| Crystal | Case | Method | Remark | Result |
|---|---|---|---|---|
| GaN | defect pair of Li on the Ga site and Fe on the Ga site (Li_Ga–Fe_Ga), charge state -1, S = 3, approximately Cs symmetry | DD-PBE0 on HSE06 geometries | a state with opposed spins is lower; not HSE06's ground state | sum of Fe atomic spin populations 4.04 electrons; sum of Ga atomic spin populations 0.11 electrons; sum of Li atomic spin populations 0.03 electrons; sum of N atomic spin populations 1.82 electrons |
| beta-Ga2O3 | defect pair of Mg on the Ga site and Fe on the Ga site (Mg_Ga–Fe_Ga), charge 0, spin 2, on the Ga site with 6 O at a mean 2.00 Å and the Ga site with 6 O at a mean 2.00 Å, about C1 symmetry | PBEsol on HSE06 geometries | - | sum of Fe atomic spin populations 3.19 electrons; sum of Ga atomic spin populations 0.06 electrons; sum of Mg atomic spin populations 0.01 electrons; sum of O atomic spin populations 0.74 electrons |